DFT results

According to r2SCAN meta-GGA, Ba2Rh3IrSn4 [P-4m2] has a unit-cell parameter a of 4.593 Å and a c lattice constant of 11.05 Å.

At the HSE03 level, a lead dopant on a vanadium site in 1T-vanadium diselenide [P-3m1] (25% Pb doping) shows a total magnetization of the cell of 3.483 μB and a largest local magnetic moment (spin contribution) of 1.758 μB.

According to r2SCAN meta-GGA, a tantalum dopant on a hafnium site in K2HfPoO6 [Fm-3m] (1 of 4 replaced) has a unit-cell parameter a of 8.219 Å, an average bond length at the dopant site (6 nearest neighbors) of 1.990 Å and a relative change in mean atomic volume of 0.396 %.

According to PET-OMat-S (machine-learned potential), a neutral phosphorus vacancy in PdMoP2 [P6_3/mmc] (32-site supercell, all Δμ = 0 relative to the elemental phases) has a defect formation enthalpy ΔH_f of 1.28 eV.

At the r2SCAN meta-GGA level, the (101) face of Zr2Co2Cu [P4/mbm] (film thickness 12.2 Å) shows a work function φ of 3.47 eV.

According to DFT-LDA, a bromine dopant on a nitrogen site in delta1-molybdenum mononitride (12.5% Br doping) has a density of states N(E) averaged over approximately E_F ± 0.4 eV of 0.420 states/eV per atom.

At the PET-MAD-S 1.6 (machine-learned potential) level, NbMo2 [P-3m1] shows an atomic volume of 16.4 Å³ per atom.

At the r2SCAN meta-GGA level, a cadmium dopant on an indium site in CsCl-type RhIn (1 of 16 replaced) shows a density of states N(E) averaged over approximately E_F ± 0.4 eV of 0.448 states/eV per atom.

According to HSE03, a (101) slab of NiAu2Zn3 (~9 Å thick, indexed on the ordered crystal's axes, outermost Au replaced by Pt) has a work function φ of 4.58 eV.

At the r²SCAN+D4 level, a neutral copper antisite on the tellurium site in Cu3ZnTe4 [P-43m] (32-site supercell, all Δμ = 0 relative to the elemental phases) shows a defect formation enthalpy ΔH_f of 2.40 eV.

According to PET-MAD-S 1.6+D3(BJ) (machine-learned potential), the (010) face of Cs2NH5 [Cm] (film thickness 6.6 Å) has a surface energy of 0.22 J/m².

At the r²SCAN+SOC level, neutral interstitial hydrogen in Zr2TiN [Immm] (simulation box of 36 atoms) shows a density of states N(E) averaged over approximately E_F ± 0.4 eV of 0.660 states/eV per atom.

At the DFT (PBEsol) level, Ba substituting for Fr (next to 3 Cl and 3 H) in Fr3HCl2 [P-3m1] (1 in 12) (remark: doubtful: the cell, or its vacuum, may be too small for this result) shows a substitution energy E_sub of 0.06 eV.

According to r2SCAN meta-GGA, LuScNi2Ga4 [Amm2] has an atomic volume of 15.8 Å³ per atom.

At the DFT (PBEsol) level, HfV2MoO6 [R3] shows a heat of formation of -2.40 eV/atom.

At the r2SCAN meta-GGA level, PtGeTe [Pca2_1] shows an atomic volume of 20.9 Å³ per atom.